We ran HSE06 + spin-orbit coupling on holes in Ag2IF·H2O (P21) and found that its Seebeck coefficient (1e+18 cm⁻³ doping, 600 K) is 613 μV/K, its Seebeck coefficient (1e+19 cm⁻³ doping, 600 K) is 415 μV/K, its Seebeck coefficient (1e+20 cm⁻³ doping, 600 K) is 222 μV/K and its Seebeck coefficient (1e+21 cm⁻³ doping, 600 K) is 60 μV/K.
We ran HSE06 + spin-orbit coupling on n-type carriers in ZrTiSe<sub>4</sub> (zirconium titanium selenide) (P2/m, #10) and found that its Seebeck coefficient (1e+18 cm⁻³ doping, 600 K) is 66 μV/K, its Seebeck coefficient (1e+19 cm⁻³ doping, 600 K) is -222 μV/K, its Seebeck coefficient (1e+20 cm⁻³ doping, 600 K) is -263 μV/K and its Seebeck coefficient (1e+21 cm⁻³ doping, 600 K) is -121 μV/K.